Computed values

AM05 run on Y3Sc2InN6 (C2), Ca substitutional on Y (Ca_Y) (site 1 of 3), 1 out of 9 finished: calculated largest gap near EF = 0.750 eV, calculated HOMO-LUMO gap = 0.000 eV
PBEsol run on Mg6La2Si3 (P31m), Hf substituting for La, 1 in 12 finished: mean density of states in a window of roughly ±0.4 eV centred on EF = 0.247 states/eV per atom
r2SCAN run on FeNiGa2 (P4/mmm) finished: cell length a = 4.001 Å, c-axis lattice parameter = 2.928 Å
SevenNet-0+D3(BJ) (machine-learned potential) run on In3Al2Sb5 (I-4m2), neutral In vacancy (site 1 of 2), 30-atom cell, from the pure elements finished: defect formation energy = 0.96 eV
HSE06 run on Nb2Rh(101) surface (I4/mcm), film 10.0 angstroms in thickness finished: work function = 4.20 eV
r²SCAN+D3(BJ) run on In3AlN2P2 (Amm2), neutral P vacancy defect (Vac_P), calculated in a cell of 32 atoms finished: calculated HOMO-LUMO gap = 0.000 eV
r2SCAN run on Ba4Mg2RhCu (P-6m2), Au substitutional on Cu (Au_Cu), 1 out of 4 finished: ΔE_sub = -1.74 eV
PBEsol run on TaSi2C3 (Cm), neutral Ta vacancy (site 1 of 2), 36-atom cell, from the pure elements finished: defect formation energy = 2.37 eV
HSE06 run on LaY2Ga3N6 (C2) finished: crystal density = 5.969 g/cc, mean nearest-neighbor separation = 2.018 Å, cell length a = 9.657 Å, b = 5.466 Å, c-axis lattice parameter = 6.430 Å, β (conventional cell) = 90.32 degrees
r²SCAN+SOC run on Y3Au2Al (P4/mmm) finished: mean density of states in a window of roughly ±0.4 eV centred on EF = 0.519 states/eV per atom
PBEsol+DMFT run on La2FeZnC (P4/mmm), Ga substitutional on Zn (Ga_Zn), 25% Ga-doped finished: largest long-lived d-shell local moment in the paramagnetic state = 0.803 μ_B, largest instantaneous d-shell magnetic moment = 1.980 μ_B
HISS+SOC run on Hg3S2Se(010) surface (Cmc2_1), film 3.6 angstroms in thickness finished: calculated minimum direct band gap = 2.008 eV